## BaB3N3F2 in P-3
r2SCAN+rVV10 results
net moment: 0.00 μB/atom

## TiCd2 in P6/mmm
optB86b-vdW results
net moment: 0.00 μB/atom

## Sc3S4 in R-3m
r²SCAN results
net moment: 0.00 μB/atom

## Ba3HgTa2O9 in P-3m1
r²SCAN results
net moment: 0.00 μB/atom

## ScBeSi in P6_3/mmc
r²SCAN results
net moment: 0.00 μB/atom

## Ti3Mo4C7 in P3m1
r²SCAN results
net moment: 0.00 μB/atom

## SrRu2H6 in Pnma
HSE results
net moment: 0.00 μB/atom

## NiZnAs in F-43m
r²SCAN results
net moment: 0.00 μB/atom